Simulation summary

Sn2SSe3 in Pmn21, neutral Se-on-S antisite, 24-atom cell / r2SCAN+D3(BJ) / theoretical width of the largest electronic gap close to E_F 0.841 eV / theoretical gap between the highest occupied and lowest unoccupied levels 0.841 eV
wurtzite magnesium selenide in P63mc / GW (G₀W₀@r2SCAN) / theoretical width of the largest electronic gap close to E_F 4.315 eV / theoretical gap between the highest occupied and lowest unoccupied levels 4.315 eV [lab value: MgSe (zincblende, F-43m): band gap = 4.0 eV]
MnAs2F12, neutral F monovacancy (site 5 of 6) in a sheet, 45 atoms/cell / HISS / theoretical width of the largest electronic gap close to E_F 3.521 eV / theoretical gap between the highest occupied and lowest unoccupied levels 0.242 eV / net magnetic moment of the simulation cell (spin only) 14 μ_B / maximum local spin moment 4.443 μ_B
Hf4Ba5S13 in I4/mmm / optB86b-vdW / theoretical width of the largest electronic gap close to E_F 0.636 eV / theoretical gap between the highest occupied and lowest unoccupied levels 0.636 eV
MnMgCs2Cl6 in I4/mmm, Te replacing Cl, site fraction 1/18 / mBEEF (remark: doubtful: the run may have ended in a false, metastable or unconverged electronic or spin state) / theoretical width of the largest electronic gap close to E_F 2.312 eV
orthorhombic iron disilicide / DSH / theoretical width of the largest electronic gap close to E_F 1.436 eV / theoretical gap between the highest occupied and lowest unoccupied levels 1.436 eV [lab value: band gap = 0.88 eV (thermal gap, extrapolated to 0 K, intrinsic resistivity)]
AlGaSe3, two-dimensional structure / HSE / theoretical width of the largest electronic gap close to E_F 2.613 eV / theoretical gap between the highest occupied and lowest unoccupied levels 2.613 eV
thortveitite (Sc2Si2O7) in C2/m / LC-ωPBE / theoretical width of the largest electronic gap close to E_F 12.21 eV / theoretical gap between the highest occupied and lowest unoccupied levels 12.21 eV
zinc-blende gallium monophosphide in F-43m / SCAN / theoretical width of the largest electronic gap close to E_F 1.863 eV / theoretical gap between the highest occupied and lowest unoccupied levels 1.863 eV [lab value: band gap = 2.24 eV (sphalerite, 298 K)]
HfV2O7 (hafnium vanadate) in Pa-3, C replacing O (next to 2 V), site fraction 1/28 / DD-r2SCANH / theoretical width of the largest electronic gap close to E_F 4.080 eV / theoretical gap between the highest occupied and lowest unoccupied levels 4.080 eV / net magnetic moment of the simulation cell (spin only) 2 μ_B
SnAg2Se3 in Cm / HISS / theoretical width of the largest electronic gap close to E_F 1.239 eV / theoretical gap between the highest occupied and lowest unoccupied levels 1.239 eV [lab value: SnAg2Se3 (phase not stated): band gap = 0.81 eV (293 K, photoelectric measurements)]
anatase titanium(IV) oxide in I41/amd, Gd replacing Ti, site fraction 1/10 / r2SCAN+SOC / theoretical width of the largest electronic gap close to E_F 2.448 eV / theoretical gap between the highest occupied and lowest unoccupied levels 0.000 eV [lab value: undoped TiO2 (anatase, I41/amd): band gap = 3.2 eV (bulk)]
AgGaTe2 (silver gallium ditelluride) in P-4m2, neutral Ag monovacancy, 32 atoms/cell / r²SCAN / theoretical width of the largest electronic gap close to E_F 0.257 eV / theoretical gap between the highest occupied and lowest unoccupied levels 0.000 eV [lab value: undoped AgGaTe2 (chalcopyrite, I-42d): band gap = 1.32 eV (298 K, direct)]
InNH5OF4 in P-1, neutral F monovacancy (site 4 of 4), 24 atoms/cell / GW (G₀W₀@r2SCAN) / theoretical width of the largest electronic gap close to E_F 3.754 eV / theoretical gap between the highest occupied and lowest unoccupied levels 2.765 eV
beta-divanadium pentoxide in P21/m / HSE06+D3(BJ) / theoretical width of the largest electronic gap close to E_F 2.895 eV / theoretical gap between the highest occupied and lowest unoccupied levels 2.895 eV [lab value: V2O5 (Pmmn): band gap = 2.23 eV]
Ga3PAsSb in P-4m2, neutral P-on-As antisite, 24-atom cell / r²SCAN / theoretical width of the largest electronic gap close to E_F 0.658 eV / theoretical gap between the highest occupied and lowest unoccupied levels 0.658 eV
CsCaN3O6 in R3, K substituting for Cs, 1 in 4 / HISS+SOC / theoretical width of the largest electronic gap close to E_F 5.724 eV / theoretical gap between the highest occupied and lowest unoccupied levels 5.724 eV
La3O4At in P4/mmm, Lu replacing La (4-fold site), site fraction 1/12 / DD-RSH-CAM / theoretical width of the largest electronic gap close to E_F 4.242 eV / theoretical gap between the highest occupied and lowest unoccupied levels 4.242 eV
InAgSeO5 in C2/c, neutral O monovacancy (3-fold site), 32 atoms/cell / GGA-PBEsol / theoretical width of the largest electronic gap close to E_F 1.078 eV / theoretical gap between the highest occupied and lowest unoccupied levels 1.078 eV
ZnCuP2O7 in C2, neutral Cu self-interstitial, 33 atoms/cell / HSE / theoretical width of the largest electronic gap close to E_F 1.941 eV / theoretical gap between the highest occupied and lowest unoccupied levels 0.063 eV / net magnetic moment of the simulation cell (spin only) 2 μ_B / maximum local spin moment 0.701 μ_B
AlGa3In4As8 in Pm, neutral As monovacancy (site 7 of 8), 32 atoms/cell / r²SCAN (remark: doubtful) / theoretical width of the largest electronic gap close to E_F 0.292 eV
Zn5MgS5Te in P3m1, neutral antisite Zn on the Mg sublattice, 48 atoms/cell / HSE / theoretical width of the largest electronic gap close to E_F 1.177 eV / theoretical gap between the highest occupied and lowest unoccupied levels 1.177 eV
Ga2In4Se5S in P3m1, neutral antisite S on the Se sublattice (site 2 of 5), 36 atoms/cell / r2SCAN+D3(BJ) / theoretical width of the largest electronic gap close to E_F 0.901 eV / theoretical gap between the highest occupied and lowest unoccupied levels 0.901 eV
PdRa2O3 in Immm, neutral O monovacancy (next to 2 Pd), 30 atoms/cell / HSE (remark: doubtful) / theoretical width of the largest electronic gap close to E_F 0.918 eV